Simulation summary

At the rev-vdW-DF2 level, orthorhombic Cr₂SbBr₂I [Pmm2] shows a theoretical density of 5.342 g/cm^3, a nearest-neighbor distance averaged over all atoms of 2.591 Å, a cell parameter a of 3.615 Å, a lattice constant b of 5.656 Å, a c of 7.790 Å and an avg. NN distance at the Sb site (2 neighbors) of 2.788 Å.